Computed values

| formula | space group | system | theory | remark | result |
|---|---|---|---|---|---|
| a 3-layer stack of WS2 in AbA CaC AbA stacking | - | sites lettered from the bottom, anions in capitals, doped by two symmetric gates, carriers at 300 K, atoms held fixed | r2SCAN+rVV10 | not checked against measurements | carrier density in layer 1 from the bottom normalized to the total of 3×10¹³ holes/cm² 0.26; carrier density in layer 2 from the bottom normalized to the total of 3×10¹³ holes/cm² 0.47; carrier density in layer 3 from the bottom normalized to the total of 3×10¹³ holes/cm² 0.26; carrier density in layer 1 from the bottom normalized to the total of 1×10¹³ holes/cm² 0.24; carrier density in layer 2 from the bottom normalized to the total of 1×10¹³ holes/cm² 0.52; carrier density in layer 3 from the bottom normalized to the total of 1×10¹³ holes/cm² 0.24 |
| MoHF4 on Mo(110) | - | - | rev-vdW-DF2 | some starts fell apart, so it may be short-lived | net charge of the adsorbed species by Bader analysis -1.41 e; change in work function due to adsorption of one adsorbate per 1.12 nm² 0.91 eV; largest harmonic frequency of the adsorbed species 1485 cm⁻¹ |
| amorphous InGaZnO_x (In/Ga/Zn molar ratio 4/1/1) | - | O atom (bonded to 3 In; to 3 In and 1 Ga without the defect; 2.71 Å from the defect) at an O vacancy (charge 0; the missing O was bonded to 2 In and 2 Ga; nearest metals Ga at 1.5 Å, Ga at 1.7 Å, In at 2.3 Å, In at 2.4 Å and Ga at 3.4 Å) | r²SCAN | such values missed their lab check; a learned potential made the glass; the structure isn't a minimum in HSE06 | oxygen-17 quadrupolar coupling C_Q 4.18 MHz; asymmetry parameter η of the electric field gradient tensor 0.63 |
| a-Al2O3 with a surface OH coverage of 7.2 per nm² | - | reaction [C6H13S]* + MoCl5 → Cl* + [C6H13S]MoCl4 at a full inhibitor layer of hexanethiol (bound by HexSH + OH* → C6H13S* + H2O; 4.5 per nm²), simulation cell cross-section 1.11 nm² | HSE06-D3(BJ)//r2SCAN+rVV10 | not checked against measurements; from a constrained structure, not a true saddle; its electronic state is in doubt; one patch of a glass that a learned potential made; the slab has a lower form; the top may be a constrained point on the way into the layer | apparent activation energy relative to the separated reactants 0.18 eV |
| SiH2SiH2 adsorbed on Si-terminated PtSi(011) (axes b < a < c) | - | - | rev-vdW-DF2 | this method missed its lab check | reaction energy of formation from gaseous SiH4 and gaseous H2 -1.51 eV |
| low-density a-InGaZnO4 (ρ = 5.24 g/cm³) | - | O atom (bonded to 2 In and 1 Ga; 3.12 Å from the defect) at interstitial H (charge -1; as H on metal; nearest metals Zn at 1.6 Å, Zn at 1.7 Å, Ga at 3.0 Å, In at 3.1 Å and Zn at 3.1 Å) | HSE06 on r2SCAN geometries | such values missed their lab check; a learned potential made the glass; usually not the lowest form at this charge; includes a lasting rearrangement of the glass; the sign means little, as η is near 1 | oxygen-17 quadrupolar coupling C_Q 4.72 MHz |
| Sc-doped wurtzite GaN with Sc on 12.5% of cation sites | - | 0 GPa, Ga42Sc6N48 quasirandom supercell, single configuration | HSE06 | the same calculation in r2SCAN+rVV10 missed its lab check | optical dielectric constant normal to the c-axis 5.21; high-frequency relative permittivity ε∞ along c 5.35 |
| SiBr2I2(a) → SiBr2I(a) + I(a) on the Si-terminated (111) face of TiSi2, Strukturbericht C54 | - | - | optB88-vdW//rev-vdW-DF2 | not checked against measurements | ΔE of reaction with adsorbates at infinite separation -1.18 eV |
| antipolar Pbca HfO2 (100) slab in vacuum (6 cation layers) | - | planes indexed using lattice constants 10.0, 5.2, 5.0 Å, after adsorption of 3 H2O on each face of the 26 Å² cell | HSE06 on r2SCAN+rVV10 geometries | this method missed its lab check; some molecules are loosely bound and turn easily; sensitive to the arrangement of H; the k-mesh can miss a band edge | ionisation energy I from bulk Ev (mean of top and bottom faces) 8.71 eV |
| diamond cubic Si | Fd-3m | N on Si's site next to a vacancy of Si, in its lowest form at each charge | DD-r2SCAN | the spin is unsure | trap level Et − Ev (0/-) 0.79 eV; ∂(ε(0/-1) − E_VBM)/∂P -45 meV/GPa; pressure derivative of the (0/-1) level depth below the conduction-band minimum 28 meV/GPa |
| gas-phase DEA reaction HCN + e⁻ → CN⁻ + H | - | parent molecule: hydrogen cyanide | PBE0-D3(BJ)//ωB97X-D3(BJ) | not checked against measurements | thermodynamic energy threshold E_thr at 0 K 1.53 eV |
| α-quartz SiO2 | P3221 | pair made of a Ge substitutional on Si and a K interstitial defect, charge +1, atom: K with 9 O at 2.42 to 3.22 Å, 3 Si at 2.92 to 3.08 Å and 1 Ge at 3.07 Å, part of the defect | HSE06 ΔSCF on r2SCAN geometries | such values missed their lab check, which had only other elements | K 2p core-level binding energy shift relative to interstitial K in charge state +1 -0.03 eV |